## Gd2RuGa6 (Fm-3m), 99Ru Mössbauer spectroscopy
r2SCAN meta-GGA results
isomer shift against Ru metal (Ru): -0.50 mm/s

## MgMn2RuC (P4/mmm), 99Ru Mössbauer spectroscopy
r2SCAN meta-GGA results
isomer shift against Ru metal (Ru): -0.30 mm/s
quadrupole coupling (Ru): -0.91 mm/s
field gradient Vzz (Ru): -11.8 ×10²¹ V/m²
field gradient's asymmetry (Ru): 0.00

## NbRuPtZn (I-4m2), 99Ru Mössbauer spectroscopy
r2SCAN meta-GGA results
isomer shift against Ru metal (Ru): -0.29 mm/s
quadrupole coupling (Ru): 0.19 mm/s
field gradient Vzz (Ru): 2.46 ×10²¹ V/m²
field gradient's asymmetry (Ru): 0.00

## Sc3RuPd2Ge3 (Amm2), 99Ru Mössbauer spectroscopy
r2SCAN meta-GGA results
isomer shift against Ru metal (Ru): -0.39 mm/s
quadrupole coupling (Ru): -0.23 mm/s
field gradient Vzz (Ru): -2.99 ×10²¹ V/m²
field gradient's asymmetry (Ru): 0.90

## YbRu2O6 (P-31m), 99Ru Mössbauer spectroscopy
r2SCAN meta-GGA results
isomer shift against Ru metal (Ru): -0.09 mm/s
quadrupole coupling (Ru): -0.23 mm/s
field gradient Vzz (Ru): -3.01 ×10²¹ V/m²
field gradient's asymmetry (Ru): 0.27

## NbRuRhAu (Pmmm), 99Ru Mössbauer spectroscopy
r2SCAN meta-GGA results
isomer shift against Ru metal (Ru): -0.26 mm/s
quadrupole coupling (Ru): -0.30 mm/s
field gradient Vzz (Ru): -3.86 ×10²¹ V/m²
field gradient's asymmetry (Ru): 0.66

## RuRhPt (Imm2), 99Ru Mössbauer spectroscopy
r2SCAN meta-GGA results
isomer shift against Ru metal (Ru): -0.20 mm/s
quadrupole coupling (Ru): -0.09 mm/s
field gradient Vzz (Ru): -1.21 ×10²¹ V/m²
field gradient's asymmetry (Ru): 0.33

## Ti2TcRu (Fm-3m), 99Ru Mössbauer spectroscopy
r2SCAN meta-GGA results
isomer shift against Ru metal (Ru): 0.07 mm/s
quadrupole coupling (Ru): 0.00 mm/s